{"formula": "LaPt", "sg": "Cmcm", "case": "(100) surface, 5.9 Å film", "xc": "DFT-PBEsol", "γ_surf [J m-2]": 1.3}
{"formula": "φ-AgIn2", "sg": "I4/mcm", "case": "Co substituting for Ag, 1 in 8", "xc": "DFT-r2SCAN", "average of the 10 shortest interatomic distances from the doping site [Å]": 2.777, "change in average atomic volume [%]": -2.821}
{"formula": "MgC2", "sg": "P42/mnm", "case": "Ag_Mg center, 1 out of 16", "xc": "DFT-HSE06", "remark": "doubtful", "calculated widest gap in the density of states around EF [eV]": 1.542}
{"formula": "SrNbIr", "sg": "P4/nmm", "xc": "PET-OMat-S (machine-learned potential)", "softest optical mode frequency at q = 0 (negative if unstable) [cm^-1]": 70.61}